Computed values

Q: What does HSE06 hybrid DFT give for a substitutional Mg impurity at the Hf site next to a substitutional W impurity at the Hf site in baddeleyite-type hafnium oxide (charge -1, spin 1/2, about C1 symmetry, nucleus: O with 1 W at 1.86 Å, 1 Hf at 2.09 Å and 1 Mg at 2.30 Å, 1.86 Å from the atom with the most spin)?
A: The isotropic part of the ¹⁷O hyperfine tensor is 1.17 MHz, the ¹⁷O anisotropic HFCC A_aniso (A∥ = A_iso + 2A_aniso) is -6.22 MHz, the nuclear quadrupole coupling constant of ¹⁷O is -2.67 MHz, the EFG asymmetry (Vxx − Vyy)/Vzz is 0.88, the net unpaired spin inside the atomic Voronoi polyhedron is 0.030 electrons and the p-orbital spin population in the atom's PAW sphere is 0.009 electrons.